DFT results

r2SCAN gives a free-standing [0001] NW (diameter 0.82 nm) of Al₃Ir (space group P6₃/mmc) (Al₂₀Ir₇ per period, 27 atoms in total) a proportion of bulk bonds up to 3.06 Å long missing from the unrelaxed as-cut structure of 31 % and a fraction of atoms with CN < CN_bulk in the ideal bulk-truncated structure of 81 %.
r2SCAN predicts that a free-standing 0.45 nm diameter [100] nanowire of PdSi (space group Pnma) (6 atoms per repeat, as Pd3Si3) has a proportion of bulk bonds up to 2.93 Å long missing from the unrelaxed as-cut structure of 52 % and a fraction of atoms with CN < CN_bulk in the ideal bulk-truncated structure of 100 %.